F_O defect in amorphous InGaZnO₄, at an O site originally bonded to Ga at 1.90 Å, Zn at 2.13 Å, In at 2.18 Å, In at 2.25 Å; HSE (remark: a learned potential made the glass; not checked against measurements; one site in one model); Fermi level, counted upwards from the conduction band minimum, at which the ion takes two electrons and parts into a neutral O vacancy and a distant ion (charge +1) 0.64 eV
the reaction SiH3Cl* → SiH3* + Cl* on Co/Si-terminated CoSi(100) precovered with 0.6 iPr-dad per nm², 1.56 nm² cell, iPr-dad: 1,4-diisopropyl-1,4-diazabutadiene; optB88-vdW//rev-vdW-DF2 (remark: not checked against measurements; it may split as it lands); reaction energy (each species adsorbed separately) -0.14 eV
zinc-blende ZnS (space group F-43m), P on Zn's site; G0W0@r2SCAN + r2SCAN relaxation energies (remark: an unsure finite-size correction; the host's gap may be too narrow; not converged with the cell's size; not checked against measurements); transition level above valence band (+3/+1) 1.06 eV
gas-phase dissociative electron attachment e⁻ + VCl3(OtBu) → VCl3 + OtBu⁻; PBE0-D3(BJ)//ωB97X-D3(BJ) (remark: not checked against measurements); thermochemical threshold energy at 0 K 1.66 eV
the aqueous cleavage of the Al-O bond of Al(OH)F(H2O)-OAl(OH)2(H2O) (a cluster model of Al2O3) by water, 3 further explicit waters, in pure water, hydrolysis; PBE0-D3(BJ)/SMD//B3LYP-D4 (remark: this method missed its lab check; the metal has fewer neighbors than in many solids, so may react far more easily than its film; the metal may hold too few waters; ωB97M-V's barriers on metals are below measured ones; forms with a further bridge, which can be much lower, were left out); Gibbs energy barrier at 25 °C (largest rise from the reactants or any minimum reached first) 34.9 kJ/mol; log10 of the Eyring rate per bond in s⁻¹ (25 °C, in pure water) 6.7
Cu(C₄H₄O₄)(H₂O)₂⁻ (aq), seesaw, singlet, ligand bound by 2 carboxyl O; ligand, in any protonation state: succinate; ωB97M-V/SMD//B3LYP-D4 with 12 explicit outer waters; total intrinsic atomic orbital charge on the outer waters -0.32 e
hydroxylated α-Al₂O₃(0001), with 15.3 bridging OH per nm², reaction O-H* + SiMe(OMe)3 → O-SiMe(OMe)2* + MeOH (first ligand exchange), 1.37 nm² cell; HSE06-D3(BJ)//r2SCAN+rVV10 (remark: not checked against measurements); adsorption energy before reaction (negative if bound) -0.94 eV; reaction energy (from the separated reactants to the separated products) -0.49 eV; reaction energy (from the separated reactants to the separated products, at the best site found) -0.67 eV; reaction energy (from the separated reactants to the adsorbed products, before desorption) -1.15 eV; desorption energy of the gaseous product 0.65 eV
gas-phase dissociative ionization e⁻ + Co(CO)2(NO)(py) → Co(CO)(NO)(py) + CO⁺ + 2 e⁻, py: pyridine; r2SCAN-D4//ωB97X-D3(BJ) (remark: not checked against measurements); thermochemical threshold energy at 0 K 15.50 eV
CeO₂ (space group Fm3̄m), decohesion between adjacent (110) planes, fluorite-type structure, with a stepped cut in a cell of 3.85 × 10.88 Å; r²SCAN (remark: not checked against measurements; may depend on the slab's thickness); relaxed work of separation (both faces together, for the lowest structure found in r2SCAN) 2.21 J/m²
monoclinic ZrO2 (space group P21/c), interstitial Mn, in the lowest form on its migration path; r²SCAN (remark: a rival form or path lies close; not checked against measurements); relaxation volume (charge +2, Fermi level at the valence band top) 6.6 Å³; relaxation volume (charge +2, Fermi level at the conduction band bottom) 6.9 Å³
4H-SiC, Ir interstitial, 4H polytype, charge 0, spin 1/2, about C1 symmetry, nucleus: C with 3 Si at 1.77 to 2.08 Å and 1 Ir at 1.93 Å, with the most spin; r2SCAN on HSE06 geometries (remark: in a test radical the isotropic part was over 25% off the all-electron value); isotropic ¹³C hyperfine coupling a 72.9 MHz; axial ¹³C hyperfine coupling b (A∥ = a + 2b) 34.8 MHz
Si(001)/SiO₂/HfO₂ structure with lanthanum incorporated in the gate dielectric, Si atom (bonded to 1 P at 2.33 Å and 3 Si at 2.35 to 2.37 Å; bonded to the added P; 1.8 Å into the Si from the Si/SiO2 interface at the channel's lower face) at a Si dangling bond (backed by two Si and one O) with P in place of the Si (charge 0; 0.3 Å into the Si from the Si/SiO2 interface at the channel's lower face) in a stack; r2SCAN ΔSCF on HSE06 geometries (remark: atoms' shifts narrowly missed their lab check; one small model of the interface; the frozen core made Si's shifts 12% too large in test molecules); core-level Si 2p binding-energy shift (relative to the mean line inside the Si without the defect) 0.03 eV